Computed values

formula  space group  system  functional  result  experiment
γ-Cu<sub>5</sub>Zn<sub>8</sub>  -  neutral antisite copper on the zinc sublattice (Cu<sub>Zn</sub>) (11-fold site), simulation box of 26 atoms  PBE  mean radial displacement of the defect's first coordination shell (positive outward) -0.026 Å; greatest distance moved by any host atom 0.077 Å  -
Co4 Mo1 Nb1  F-43m, No. 216  -  PW91  average DOS within approximately ±0.4 eV of the Fermi level 1.668 states/eV per atom  -
N5 Nb1 Ti4(001)  Immm, No. 71  22.8 Å thick layer  PW91  average DOS within approximately ±0.2 eV of the Fermi level 0.449 states/eV per atom  -
As1 Ga5 In1 P2 Sb3  Cm, No. 8  -  WC  atomic volume 25.9 Å3/atom  -
RhCo  -  (001) film, about 8 Å thick ({10-11} on the underlying hexagonal axes)  LDA  work function φ 4.94 eV  -
WGeSi  Fmm2  neutral Si-on-Ge antisite (next to 1 Ge, 4 Si and 5 W), 27-atom cell, from the pure elements  PET-OMat-S (machine-learned potential)  formation energy -0.64 eV  -
tetragonal rutile SnO<sub>2</sub>(100)  -  11.9 Å thick layer  HSE06@PBE  electron affinity (EA) 6.39 eV  SnO2 (P42/mnm): electron affinity = 4.8 eV
Mo1 S1 Se1  Imm2, No. 44  -  PBE+D3(BJ)  directionally averaged hole effective mass (harmonic mean) 0.824 m₀  -